Simulation summary

formula; space group; theory; result
tetragonal MgZr2Ge2; No. 127; r²SCAN; "states at the Fermi level per eV per atom of its element (Zr 4d) 0.74; states at the Fermi level per eV per atom of its element (Ge 4s) 0.004; states at the Fermi level per eV per atom of its element (Ge 4p) 0.14"
cubic AlMo4Te4Se4; No. 216; HSE06; theoretical band gap 0.87 eV
trigonal BiCdInCl6; No. 163; r2SCAN+rVV10; volume 30.6 Å³ per atom
monoclinic TaP2NCl12; No. 15; r2SCAN+rVV10; cohesive energy with spin-orbit coupling 3.37 eV/atom